With r²SCAN, we obtain for Ag3NSeO3 (R3c) a total (electronic + ionic) dielectric constant of 8.9. With r²SCAN, we obtain for CaYCuTeS$_{2}$ (Cmcm) (calculated at 600 K) an upper cut-off frequency enclosing 50% of the integrated spectral thermal conductivity κ(ω) for 100 nm grains of 51 cm^-1 and an upper cut-off frequency enclosing 90% of the integrated spectral thermal conductivity κ(ω) for 100 nm grains of 129 cm^-1. Calculations on Mn5Si3-type Y$_{5}$Si$_{3}$ with r²SCAN yield a critical temperature T$_{c}$ (Coulomb pseudopotential μ* = 0.10) of 0.00 K and a critical temperature T$_{c}$ (Coulomb pseudopotential μ* = 0.16) of 0.00 K. With r²SCAN, we obtain for ordered BeTe$_{0.75}$Se$_{0.25}$ (P$\bar{4}$m2) (calculated at 300 K) a κ$_{L}$ ∥ a (within one 100 nm grain) of 19 W/mK, a b-axis lattice thermal conductivity of a single 100 nm grain of 19 W/mK and a c-axis lattice thermal conductivity of a single 100 nm grain of 11 W/mK.